At the RPBE//rev-vdW-DF2 level, O<sub>3</sub>* → O<sub>2</sub>* + O* on Rh(211) precovered with 7.5 O/nm² (1.07 nm² cell) (remark: not checked against measurements; a stray imaginary mode, so a lower structure may lie near; an adsorbed state may be short-lived; it may split as it lands) shows a reaction energy (each species adsorbed separately) of -2.08 eV.
At the PBEsol level, a 5-atom niobium nucleus on the surface of monolayer WS<sub>2</sub> (lowest form found, unreacted with the surface) (remark: the same calculation in r2SCAN+rVV10 missed its lab check; the program warned about an electronic state) shows a binding energy per atom against free atoms (positive if bound) of 5.24 eV.
According to HSE06 (partly with r2SCAN force constants) + T-matrix, interstitial O in zinc-blende GaP in F-43m (neutral) (remark: not checked against measurements; rough, as an atom is too loosely held to be harmonic) has a lowest resonant phonon-scattering frequency (sharp or broad, from the scattering phase shifts) of 1.4 THz.
At the HSE06-D3(BJ)//r2SCAN+rVV10 with a ωB97M-V cluster correction level, the reaction Si-H* + SiH2(NMe2)2 → Si-SiH2(NMe2)* + HNMe2 (ligand exchange on a hydrogen-ended surface) on Si(100)-(2×1), with one H on each dimer atom (1.18 nm² cell) (remark: not checked against measurements; a higher saddle may lie on the way; includes a rearrangement after desorption) shows an overall barrier (largest rise from any state to a later one, desorption included) of 1.11 eV.
At the r2SCAN level, an H atom (neighbours In at 1.76 Å (which has 3 O), Zn at 2.09 Å (4 O); nearest O at 2.40 and 2.58 Å) at an O vacancy with one H 2.7 Å away (charge 0; as H on metal; the missing O was bonded to 2 In and 1 Zn; the metals nearest to the vacant site are In at 1.7 Å, Zn at 2.1 Å, In at 2.2 Å, In at 3.1 Å and Zn at 3.7 Å) in amorphous oxide of In and Zn in the atomic ratio 1:1 (remark: a learned potential made the glass; this form is never the stable one in HSE06) shows a net s spin on the atom (in its PAW sphere) of 0.062 electrons.
At the PBE0-D3(BJ) on r2SCAN+rVV10 geometries level, one Kr atom in La<sub>2</sub>Si<sub>2</sub>O<sub>7</sub> with an amorphous structure (at one cell's bottleneck, centred 1.98 Å from the nearest atom of the undisturbed glass, closest contact Kr to O 2.78 Å) (remark: not checked against measurements; a learned potential made the glass; bonds of the glass change; the gas only turns or shifts at the saddle; a lower path may be missing) shows a barrier to permeation (highest point of the easiest path through the glass, relative to the free gas) of 3.21 eV.
At the r2SCAN+rVV10//rev-vdW-DF2 level, the reaction Ru(PhEt)(chd)* → Ru(PhEt)* + chd* on Ru(0001) precovered with 0.6 PhEt per nm² (1.59 nm² cell, PhEt: ethylbenzene, chd: 1,3-cyclohexadiene) (remark: the same calculation in rev-vdW-DF2 missed its lab check on clean surfaces' barriers; the barrier may be too high, as the path starts above the reactants' lowest state; further bonds break past the saddle) shows an activation barrier from the adsorbed reactant of 4.22 eV and an energy of the transition state relative to the gas-phase reactant of 2.15 eV.
At the r2SCAN level, a Ga atom (bonded to 5 O at 1.88 to 1.99 Å) in amorphous oxide of In and Ga in the atomic ratio 1:2 (defect-free, quenched sample 5) (remark: such values missed their lab check; a learned potential made the glass) shows a quadrupole coupling C_Q of ⁷¹Ga of 9.4 MHz and a field-gradient asymmetry η of 0.28.
According to ωB97M-V//ωB97X-D3(BJ), the protolytic elimination of HCl from YCl<sub>3</sub> + HCOOH to form Y(HCOO)Cl<sub>2</sub> in the gas phase has a Eckart tunneling factor at the highest transition state (100 °C) of 1, a Eckart tunneling factor at the highest transition state (200 °C) of 1, a Eckart tunneling factor at the highest transition state (300 °C) of 1 and a Eckart tunneling factor at the highest transition state (400 °C) of 1.
According to DD-RSH-CAM + a hydrogenic model with r2SCAN's band mass, a Zn substitutional on Bi in rhombohedral Bi<sub>2</sub>Se<sub>3</sub> in R-3m (remark: spin-orbit coupling matters here, and is left out; this method missed its lab check) has a transition level above valence band (0/-1) of 0.00 eV and a transition level below conduction band (0/-1) of 0.75 eV.
At the DD-RSH-CAM level, the As interstitial in galena (PbS) (remark: a lower state may be missing; spin-orbit coupling matters here, and is left out; this method missed its lab check) shows a transition level above valence band (+1/-1) of 0.35 eV and a transition level below conduction band (+1/-1) of 0.24 eV.
At the rev-vdW-DF2//r2SCAN+rVV10 level, the etch reaction HfF4(s) + 2 N2H4(g) → HfF4(N2H4)2(g) of bulk solid phase of HfF<sub>4</sub> in C2/c (remark: only r2SCAN+rVV10 has a lab check's verdict) shows an overall reaction energy per atom removed of -0.09 eV.
At the r2SCAN ΔSCF level, a Ta substitutional on Hf paired with a Sn substitutional on Hf in monoclinic HfO<sub>2</sub> in P2<sub>1</sub>/c (charge -1, atom: O with 1 Ta at 1.90 Å, 1 Hf at 2.14 Å and 1 Sn at 2.32 Å, 1.9 Å from the defect) (remark: such values missed their lab check) shows a core-level O 1s binding-energy shift (relative to the same site in the perfect crystal) of 0.01 eV, a core-level O 1s binding-energy shift (relative to the mean over O's sites in the perfect crystal) of -0.24 eV, an initial-state part of the O 1s shift (relative to the same site in the perfect crystal) of 0.36 eV and a final-state (screening) part of the O 1s shift (relative to the same site in the perfect crystal) of -0.35 eV.
According to HSE06 on r2SCAN geometries, an O atom (bonded to 2 In and 2 Zn at 2.01 to 2.23 Å) in amorphous In-Zn oxide (In:Zn = 1:2) (defect-free, quenched sample 4) (remark: such values missed their lab check; a learned potential made the glass) has a quadrupole coupling C_Q of ¹⁷O of -2.50 MHz.
At the PBE0-D3(BJ) on r2SCAN+rVV10 geometries level, the reaction Se-Se + HBr → Se-Br + H-Se of one molecule with one Se-Se bond in GeSe<sub>2</sub> with an amorphous structure (at one 2.34 Å bond picked for a low transition state and for a low product, with the attacked Se bonded to 1 Se and 1 Ge, and the leaving Se to 1 Se and 1 Ge at an angle of 101° to the bond) (remark: a learned potential made the glass) shows a calculated gap of the cell at Γ (before the molecule comes) of 2.58 eV, a calculated gap of the cell at Γ (with the molecule beside it, before it reacts) of 2.57 eV and a calculated gap of the cell at Γ (in the product) of 2.59 eV.
At the rev-vdW-DF2 level, the reaction CHNH2* → CHNH* + H* on Al-terminated NiAl(100) (remark: not checked against measurements) shows a reaction energy (each species adsorbed separately) of -0.93 eV.
According to HSE06 on r2SCAN geometries, GaAlAs<sub>2</sub>:Be (P-4m2, [Be] = 6.8×10²⁰ cm⁻³, 6.25% of Al sites) (ordered alloy, periodic array of neutral dopants, at the undoped r2SCAN lattice, no spin-orbit coupling) (remark: not checked against measurements) has a Fermi level below the valence band edge (undoped host with as many holes in rigid bands) of 0.188 eV and a density of states at the Fermi level (undoped host with as many holes in rigid bands) of 5.7e+21 per eV per cm³.
At the DD-PBE0 on HSE06 geometries level, a native O interstitial paired with a Zr substitutional on Ga in beta-Ga<sub>2</sub>O<sub>3</sub> in C2/m (charge 0, spin 1/2, on the Ga site with 6 O at a mean 2.00 Å, about C1 symmetry, nucleus: O with 1 Ga at 2.00 Å, 2 O at 2.05 to 2.19 Å and 1 Zr at 2.08 Å, part of the defect and with the most spin) (remark: this charge is never the stable one) shows an isotropic ¹⁷O hyperfine coupling a of -36.9 MHz, an axial ¹⁷O hyperfine coupling b (A∥ = a + 2b) of -109 MHz, a quadrupole coupling eQVzz/h of ¹⁷O of -8.93 MHz and a net spin on the atom (in its Voronoi cell) of 0.641 electrons.
According to RPBE on rescaled r2SCAN geometries, interstitial Ar in W in Im-3m (under 1 bar of Ar, if no compound forms) (remark: not checked against measurements; the small cell strains the interstitial, raising its energy) has a log10 of the solubility in Ar atoms per host atom (100 °C) of -213.0, a log10 of the solubility in Ar atoms per host atom (400 °C) of -121.1 and a log10 of the solubility in Ar atoms per host atom (800 °C) of -78.4.
At the RPBE on r2SCAN geometries level, substitutional P on the Ir site in amorphous Ir<sub>45</sub>Ta<sub>55</sub> (mean over sites) (remark: not checked against measurements; a learned potential made the glass; only 2 sites gave a value) shows a substitution energy (against bulk P and bulk Ir) of 0.38 eV.
According to PBEsol on r2SCAN geometries, Ta diffusion via vacancies in trigonal Ni-Al compound Ni<sub>2</sub>Al<sub>3</sub> in P-3m1 (on Al's site, paired with a vacancy of Al) (remark: the same calculation in r2SCAN missed its lab check) has an activation energy of diffusion at a fixed vacancy concentration of 0.54 eV.
According to PBEsol, the band of the bend of OH bonded to Si (mixed with the antisymmetric Si-O stretch of O bonded to two Si; the lower in wavenumber of 2 such; one mode per cell) at the reacting site before the step O-H* + O-SiMe2(NMe2)* → (O)2SiMe2* + HNMe2 (earlier: SiMe2(NMe2)2 binds at O-H and loses NMe2 as HNMe2) on amorphous SiO<sub>2</sub> with a surface OH density of 4.1 nm⁻² (1.5 nm² cell) (remark: not checked against measurements; one small patch, and a learned potential made the glass) has an infrared intensity (per cell, field normal to the surface) of 53 km/mol.
At the r2SCAN level, an H atom (of a hydroxyl; nearest O at 0.969 and 2.34 Å; its O has Zn at 1.99 Å (which has 4 O), Ga at 2.05 Å (6 O), Zn at 2.08 Å (5 O)) at interstitial H (charge +1; as a hydroxyl; nearest metals Zn at 2.3 Å, Ga at 2.5 Å, Zn at 2.5 Å, In at 2.7 Å and Ga at 2.9 Å) in amorphous In-Ga-Zn oxide (In:Ga:Zn = 2:1:2) (remark: such values missed their lab check, which had only other elements; a learned potential made the glass) shows a quadrupole coupling C_Q of ²H of 0.289 MHz and a field-gradient asymmetry η of 0.07.
At the r2SCAN+rVV10 level, a lone Ag adatom on biaxially stretched single-layer MoS<sub>2</sub> (1.5% tensile strain) (remark: this method missed its lab check on metal adatoms) shows an adsorption energy from the free atom (negative if bound) of -0.889 eV.